Calculated properties

## LaB6 (Pm-3m), (110) surface, 8.8 Å film
PBE results
electronic density of states near the Fermi level (within about 0.2 eV): 0.310 states/eV per atom

## L10 CoPt (P4/mmm), (110) surface, 7.5 Å film
PBEsol results
electronic density of states near the Fermi level (within about 0.2 eV): 1.440 states/eV per atom
degree of spin polarisation around EF: -65.06 %
maximum local spin moment: 2.058 μ_B